Calculated properties

When Zn2Y3InGe2N8 [C2] is calculated with PBEsol, the photon energy at which the absorption coefficient reaches 10 μm⁻¹ is 2.811 eV, the reflectivity at 589 nm is 25.08 %, the index of refraction at 589 nm is 2.993, the 589 nm extinction coefficient is 0.190, the index of refraction at 193 nm is 2.145 and the 193 nm extinction coefficient is 1.815. We ran TM on HfSn2S6 [C2/m] and found that its photon energy at which the absorption coefficient reaches 10 μm⁻¹ is 2.169 eV, its reflectivity at 589 nm is 30.96 %, its index of refraction at 589 nm is 3.458, its 589 nm extinction coefficient is 0.400, its index of refraction at 193 nm is 2.475 and its 193 nm extinction coefficient is 2.542. We ran B3PW91 on SiC2N4 [Pn-3m] and found that its photon energy at which the absorption coefficient reaches 10 μm⁻¹ is 6.112 eV, its reflectivity at 589 nm is 5.369 %, its index of refraction at 589 nm is 1.603, its 589 nm extinction coefficient is 0.000, its index of refraction at 193 nm is 2.721 and its 193 nm extinction coefficient is 0.657. We ran r2SCAN on CuAlBr4 [C2] and found that its photon energy at which the absorption coefficient reaches 10 μm⁻¹ is 4.398 eV, its reflectivity at 589 nm is 10.41 %, its index of refraction at 589 nm is 1.953, its 589 nm extinction coefficient is 0.000, its index of refraction at 193 nm is 2.339 and its 193 nm extinction coefficient is 0.490. We ran RS-DDH on Rb2Tl4TaNbSe8 [P-42m] and found that its photon energy at which the absorption coefficient reaches 10 μm⁻¹ is 3.327 eV, its reflectivity at 589 nm is 20.34 %, its index of refraction at 589 nm is 2.643, its 589 nm extinction coefficient is 0.000, its index of refraction at 193 nm is 1.764 and its 193 nm extinction coefficient is 1.885. We ran HSE06 on ZnV2O6 [C2] and found that its photon energy at which the absorption coefficient reaches 10 μm⁻¹ is 4.376 eV, its reflectivity at 589 nm is 14.58 %, its index of refraction at 589 nm is 2.235, its 589 nm extinction coefficient is 0.000, its index of refraction at 193 nm is 2.613 and its 193 nm extinction coefficient is 1.405. When Zn2AlInN2O2 [Pc] is calculated with r2SCAN, the photon energy at which the absorption coefficient reaches 10 μm⁻¹ is 3.156 eV, the reflectivity at 589 nm is 15.53 %, the index of refraction at 589 nm is 2.278, the index of refraction at 193 nm is 2.109 and the 193 nm extinction coefficient is 0.817. We ran HSE06 on SnSeTe [C2] and found that its photon energy at which the absorption coefficient reaches 10 μm⁻¹ is 1.348 eV, its reflectivity at 589 nm is 57.26 %, its index of refraction at 589 nm is 4.281, its 589 nm extinction coefficient is 3.490, its index of refraction at 193 nm is 1.321 and its 193 nm extinction coefficient is 2.150.